Computed values

With RPBE on r2SCAN geometries, we obtain for Zr on Nb's site in NbAl3 (I4/mmm) (rich limits set by the pure elements or spontaneous vacancies, ignoring other compounds) (remark: not checked against measurements) a solution energy (Nb-rich, Zr from bulk Zr) of 0.02 eV and a solution energy (Al-rich, Zr from bulk Zr) of -1.65 eV.